{"formula": "Al2O3 (amorphous, bare surface)", "case": "O atom (in C2H3O2; bonded to C, and to Al of the surface) of reacted acetic acid (split into C2H3O2 (on Al) and H (on O)), surface concentration Γ = 0.90 nm⁻²", "xc": "r2SCAN on r2SCAN+rVV10 geometries", "remark": "one small patch, and a learned potential made the glass; other products may be lower", "O Bader charge (ground state) [e]": -1.38, "Bader charge on O in the core-hole state, including the charge of the hole [e]": -0.77, "ΔN_Bader of the adsorbate (core-hole state minus ground state, overestimates charge transfer)": 0.11}
{"formula": "HfO2(001) (monoclinic, aminated, 3.8 bridging NH2 + 3.8 bridging OH per nm²)", "case": "O atom (bonded to 2 H, and to Hf of the surface; donating an H bond to O) of intact adsorbed H2O, surface concentration Γ = 0.95 nm⁻²", "xc": "r2SCAN on r2SCAN+rVV10 geometries", "remark": "the surface is metastable, as it has a lower form; at best metastable, as a reacted form is lower", "O Bader charge (ground state) [e]": -1.34, "Bader charge on O in the core-hole state, including the charge of the hole [e]": -0.85, "ΔN_Bader of the adsorbate (core-hole state minus ground state, overestimates charge transfer)": 0.19}
{"formula": "hydroxylated m-ZrO2(001) slab with 7.5 bridge-bonded OH per nm² of surface", "case": "surface O atom (bonded to 2 Zr, and to Hf of the adsorbate; 0.2 Å below the adsorbate-free surface's top heavy atom; O-Zr 2.14 to 2.17 Å, O-adsorbate Hf 2.00 Å) beside the adsorbed product of the step O-H* + O-Hf(C5H5)(NMe2)2* → (O)2Hf(C5H5)(NMe2)* + HNMe2 (earlier: HfCp(NMe2)3 binds at O-H and loses NMe2 as HNMe2), surface concentration Γ = 0.93 nm⁻²", "xc": "r2SCAN on r2SCAN+rVV10 geometries", "remark": "the product may have lower forms", "O Bader charge (ground state) [e]": -1.30, "Bader charge on O in the core-hole state, including the charge of the hole [e]": -0.80}
{"formula": "wurtzite ZnO(10-10) fluorinated to 11.9 F/nm²", "case": "O atom (bonded to Ru; one of 3 alike) of intact adsorbed RuO4, surface concentration Γ = 0.75 nm⁻²", "xc": "r2SCAN on r2SCAN+rVV10 geometries", "remark": "the surface is metastable, as it has a lower form; less sure, as electrons probably drifted into a level that the hole pulls down", "Bader charge on O in the core-hole state, including the charge of the hole [e]": -0.36, "ΔN_Bader of the adsorbate (core-hole state minus ground state, overestimates charge transfer)": 0.63}